{"formula": "Cd6S5Se", "sg": "P-4m2, #115", "case": "Zn substitutional on Cd (site 1 of 3), substitution level 1/12", "xc": "M06-2X", "computed largest gap near E_F [eV]": 4.237, "computed HOMO-LUMO energy gap ΔE_HL [eV]": 4.237}
{"formula": "Zr2Pt3NiSi4", "sg": "P-4m2", "xc": "SOGGA", "average DOS within approximately ±0.4 eV of the Fermi level [states/eV per atom]": 0.403}
{"formula": "In2AlAs2Sb", "sg": "I-4m2, #119", "case": "(100) slab, slab thickness = 6.5 Å", "xc": "r2SCAN+SOC", "remark": "doubtful: it includes the strain energy of another functional's geometry", "surface energy σ [J/m^2]": 0.61}
{"formula": "Co3Zn", "sg": "R-3m", "case": "(10-10) surface, 5.8 Å film", "xc": "DFT (PBEsol)", "E_vac − E_F [eV]": 4.59}
{"formula": "Ag3In", "sg": "C2/m, #12", "case": "Pb substitutional on In, substitution level 1/8", "xc": "HISS", "average DOS within approximately ±0.4 eV of the Fermi level [states/eV per atom]": 0.258}
{"formula": "Y2IrIn", "sg": "P4/mmm, #123", "case": "(110) slab, slab thickness = 12.1 Å", "xc": "DFT (PBEsol)", "remark": "doubtful", "average DOS within approximately ±0.2 eV of the Fermi level [states/eV per atom]": 0.613}
{"formula": "RhPt2Sn4", "sg": "R-3m, #166", "case": "(10-11) slab, slab thickness = 3.6 Å", "xc": "hybrid DFT (HSE06)", "remark": "doubtful: it includes the strain energy of another functional's geometry", "surface energy σ [J/m^2]": 0.87}
{"formula": "Ti3Si4C7", "sg": "R3m", "case": "Al substituting for Si (site 4 of 4), 8.33% Al", "xc": "DFT (PBEsol)", "computed largest gap near E_F [eV]": 0.637, "computed HOMO-LUMO energy gap ΔE_HL [eV]": 0.000}
{"formula": "Ta5MoSi8", "sg": "Amm2", "xc": "DFT (PBEsol)", "cell volume per atom [Å³ per atom]": 14.7}
{"formula": "Zr4AuAg", "sg": "P4/mmm", "xc": "MS-B86bl", "average DOS within approximately ±0.2 eV of the Fermi level [states/eV per atom]": 0.498}
{"formula": "MgGa2SnN4", "sg": "Pm", "case": "P substituting for N (next to 3 Ga and 1 Mg), 1 in 16", "xc": "DFT (r2SCAN)", "computed largest gap near E_F [eV]": 1.143, "computed HOMO-LUMO energy gap ΔE_HL [eV]": 1.143}
{"formula": "W2TiMoS8", "sg": "P3m1", "case": "neutral S vacancy (site 6 of 8), 48-atom cell", "xc": "rVV10", "average DOS within approximately ±0.4 eV of the Fermi level [states/eV per atom]": 0.186}
{"formula": "ordered Ga0.375Al0.625As", "sg": "Pm, #6", "xc": "DFT (r2SCAN)", "a-axis length [Å]": 8.026, "b-axis length [Å]": 4.017, "lattice constant c [Å]": 11.34}
{"formula": "Sr2AgGa", "sg": "P21/m, #11", "case": "Ba substitutional on Sr (next to 4 Ag and 3 Ga), substitution level 1/16", "xc": "optB88-vdW", "average DOS within approximately ±0.4 eV of the Fermi level [states/eV per atom]": 0.719}
{"formula": "Sn2Ge3C", "sg": "P3m1", "case": "(11-20) surface, 3.9 Å film", "xc": "DFT (r2SCAN)", "average nearest-neighbor distance ⟨d_NN⟩ [Å]": 2.226, "film thickness (nucleus to nucleus) [Å]": 3.202, "shortest interatomic contact [Å]": 1.878}
{"formula": "Sc4Ru2ZnGa", "sg": "R-3m, #166", "xc": "DFT (PBEsol)", "average DOS within approximately ±0.4 eV of the Fermi level [states/eV per atom]": 0.560}